The (110) surface plane of tetragonal RuPtNi3Al5 (space group #99) (4.2 Å film) was studied in HSE06, where its theoretical bandgap equals 0.00 eV.

rhombohedral Au2CuZn4 (space group #166) was studied in r2SCAN, where its theoretical bandgap equals 0.00 eV.

Within PBEsol, the (110) surface of Ni3Fe (space group P4/mmm) (3.5 Å film) is found to have an average distance from each atom to its closest neighbor of 2.370 Å, a geometric slab thickness excluding atomic radii of 1.778 Å and a minimum distance between any two atoms of 2.347 Å.

Within HSE06, Si substituting for As in ScZr2As (space group Cmcm) (1 in 6) is found to have a DOS within ~0.4 eV of EF of 0.617 states/eV per atom.

Ag_In in hexagonal Hf6RuIn2 (space group #189) (1 in 6) was studied in r2SCAN, where its substitution energy equals 1.23 eV.

Within r2SCAN, Bi_Hf (site 2 of 2) in orthorhombic HfSnO4 (space group #47) (1 in 4) is found to have a unit-cell parameter a of 3.243 Å, a cell parameter along the b axis of 6.852 Å, a unit-cell edge length c of 6.851 Å, a ⟨dNN⟩ (dopant site, 6-fold coordination) of 2.184 Å and a relative variation of the volume per atom of 2.736 %.

Within r2SCAN+D3(BJ)-ATM, the (100) surface plane of tetragonal CaMg2Cu2 (space group #139) (6.2 Å film) is found to have an electron work function of 3.49 eV.

tetragonal BaMg2Sn2 (space group #129) was studied in r2SCAN+rVV10, where its volume equals 29.0 Å3/atom.

Within r2SCAN, the (110) surface of CoPtNi3Al3 (space group P4mm) (6.0 Å film) is found to have a DOS within ~0.2 eV of EF of 0.728 states/eV per atom.

Within PBEsol, monoclinic In6BiSb2Se3 (space group #12) is found to have a volume of 26.3 Å3/atom.

Within PBEsol, Fe_Co in orthorhombic Mn2CoPdNi4 (space group #47) (1 in 4) is found to have a DOS within ~0.4 eV of EF of 1.202 states/eV per atom, an electron spin polarization in an energy window around EF of 15.20 %, a total spin moment per cell of 39.44 μB and a maximum local spin moment of 3.047 μB.

Neutral V_Ca in tetragonal Ca2Pd3AuSi4 (space group #115) (40-atom cell) was studied in HISS, where its DOS within ~0.4 eV of EF equals 0.378 states/eV per atom.

hexagonal Sc3PtZn3Si2 (space group #189) was studied in HSE12s, where its DOS within ~0.2 eV of EF equals 0.288 states/eV per atom.

Within DD-RSH-CAM, Pt_Al in AlN (1 in 36) (remark: doubtful) is found to have a theoretical width of the largest electronic gap close to EF of 3.264 eV. In experiments on undoped AlN (2H, P63mc), the band gap is 6.2 eV (300 K).

The (110) surface plane of orthorhombic V2MoSi (space group #40) (9.6 Å film) was studied in r2SCAN, where its specific surface energy equals 2.88 J/m^2.

A neutral Ga interstitial in Ba3CaGa3 (space group P63/mmc) (42-atom cell) was studied in r2SCAN, where its DOS within ~0.4 eV of EF equals 0.552 states/eV per atom.

Ni_Pb in pyrite-type PbO2 (space group #205) (1 in 8) was studied in HSE06 (remark: doubtful: it includes the strain energy of another functional's geometry), where its substitution energy equals 2.13 eV.

Within LDA+U, orthorhombic TiVO4 (space group #44) is found to have a magnetic moment per atom of 0.17 μ_B/atom.

tetragonal Y2SbTe (space group #123) was studied in PBEsol, where its B0 equals 68 GPa.

Within r2SCAN+rVV10, orthorhombic CrSCl (space group #59) is found to have a unit-cell parameter a of 3.433 Å, a cell parameter along the b axis of 4.764 Å, a unit-cell edge length c of 7.311 Å, a ρ of 3.320 g/cm^3, an average distance from each atom to its closest neighbor of 2.367 Å and an average spacing between adjacent layers of 7.311 Å.

Within r2SCAN, Sc3BiC (space group R-3m) is found to have a ρ of 6.236 g/cm^3, an average distance from each atom to its closest neighbor of 2.468 Å and a mean C–neighbor distance (6 nearest neighbors) of 2.280 Å.

Cd_Li (site 1 of 3) in monoclinic Li5ReO6 (space group #12) (1 in 20) was studied in HSE12s, where its theoretical width of the largest electronic gap close to EF equals 2.462 eV, its theoretical E_LUMO − E_HOMO equals 0.110 eV, its total spin moment per cell equals 1 μB and its maximum local spin moment equals 0.275 μB.

tetragonal MgZn5B2N6 (space group #139) was studied in PBEsol, where its DOS within ~0.4 eV of EF equals 0.051 states/eV per atom and its excess enthalpy over a mechanical mixture of P4/mmm Mg3BN3 and P4/mmm Zn3BN3 equals -16.66 meV atom⁻¹.

A (001) film of Ni4Au2Sn7 (about 8 Å thick (on the ordered crystal's own axes)) was studied in HSEsol, where its electron work function equals 4.87 eV.